## In24GeBi22Te [P4mm], (001) surface, slab: large
RPBE results
hydrogen adsorption energy calculated with the RPBE functional: 0.00 eV
chlorine adsorption energy calculated with the RPBE functional: -0.65 eV
RPBE adsorption energy difference E_ads(H) − E_ads(Cl): 0.66 eV

## NaSc6RuI12 [P1]
r²SCAN+rVV10 results
E_form: -1.3 eV per atom

## tungsten hexaazide (W(N3)6) [P-3]
DD-r²SCANH with spin-orbit coupling results
computed bandgap: 4.0 eV

## PbCe8Cu2O20 [I41/a]
r2SCAN meta-GGA results
shear modulus: 54 GPa
Young modulus: 145 GPa